Computed values

HSE06 predicts that orthorhombic Ti2Cr (Cmcm, #63) has an atomic volume of 15.1 Å³/atom.
LDA predicts that orthorhombic Pb2BeSSe2 (Imm2, #44) has an atomic volume of 21.9 Å³/atom.
PET-OMAD-S (machine-learned potential) gives trigonal SrPtWO6 (P312, #149) an atomic volume of 14.0 Å³/atom.
HSE06 predicts that orthorhombic WRh2Cu (Pmmm, #47) has an atomic volume of 13.6 Å³/atom.
r2SCAN gives monoclinic Cs2RbGaF6 (C2/m, #12) an atomic volume of 19.2 Å³/atom.
MS1 gives SrSc2O4 (Ama2) an atomic volume of 17.7 Å³/atom.
r²SCAN+rVV10 predicts that tetragonal TiPtZn (P4mm, #99) has an atomic volume of 14.7 Å³/atom.
PBEsol gives orthorhombic HfRu2TiO8 (Cmm2, #35) an atomic volume of 10.8 Å³/atom.
r²SCAN+SOC predicts that perovskite lanthanum lutetium oxide has an atomic volume of 14.6 Å³/atom.
MS-B86bl predicts that tetragonal NiCo2Al3 (P4/mmm, #123) has an atomic volume of 11.6 Å³/atom.
LDA gives orthorhombic InAl3P4 (Amm2, #38) (external pressure of 6 GPa) an atomic volume of 19.9 Å³/atom.
PBEsol predicts that YCuPdIn (F-43m) has an atomic volume of 18.3 Å³/atom.
PBEsol gives orthorhombic HfPd5 (Cmmm, #65) an atomic volume of 15.2 Å³/atom.
LAK predicts that cubic PdIn (Pm-3m, #221) (+2.25% uniaxial deformation along [111]) has an atomic volume of 18.9 Å³/atom.
r²SCAN+D3(BJ) predicts that orthorhombic Nb4Pt (Fmmm, #69) has an atomic volume of 17.1 Å³/atom.
r2SCAN gives TiAl3-type Pd3In an atomic volume of 16.0 Å³/atom.
HSE06+D3 gives SeP2O6F2 (P-3) an atomic volume of 13.2 Å³/atom.
rVV10 predicts that triclinic NiO2F2 (P-1, #2) (+2.4% uniaxial deformation along [010]) has an atomic volume of 11.5 Å³/atom.
PET-OMAD-S (machine-learned potential) predicts that HgInSbSe (R3m) has an atomic volume of 31.9 Å³/atom.
PET-OMat-S (machine-learned potential) gives rhombohedral In4AlSb5 (R3m, #160) an atomic volume of 35.2 Å³/atom.
PET-OMAD-S+D3(BJ) (machine-learned potential) gives trigonal BaTeWO6 (P3, #143) an atomic volume of 15.6 Å³/atom.
PBEsol predicts that tetragonal Rb2K2OBr2 (I4/mmm, #139) has an atomic volume of 32.5 Å³/atom.
r2SCAN gives orthorhombic NbMo2Si6 (C222, #21) ((001) biaxial strain, ε = +2%) an atomic volume of 14.1 Å³/atom.
HSE06 gives orthorhombic TiNb2C2 (Immm, #71) an atomic volume of 12.7 Å³/atom.
HSE06 gives tetragonal AgHg2BSe4 (I-4, #82) an atomic volume of 24.1 Å³/atom.
PET-OMat-S (machine-learned potential) gives orthorhombic Pb5Se3Te2 (Immm, #71) an atomic volume of 32.2 Å³/atom.
r2SCAN predicts that rhombohedral NaIrS2 (R-3m, #166) has an atomic volume of 17.8 Å³/atom.
PET-MAD-S 1.6 (machine-learned potential) predicts that monoclinic Ag2ScPd2 (C2/m, #12) has an atomic volume of 16.7 Å³/atom.
r2SCAN predicts that tetragonal MgNb2Ir3 (P4/mmm, #123) has an atomic volume of 15.6 Å³/atom.
PBEsol predicts that monoclinic Li2AuCoO4 (Pm, #6) has an atomic volume of 11.5 Å³/atom.
HSE06 gives monoclinic Hg2Cu3 (C2/m, #12) an atomic volume of 15.7 Å³/atom.
vdW-DF-cx predicts that hexagonal ScInSe2 (P6_3/mmc, #194) has an atomic volume of 24.5 Å³/atom.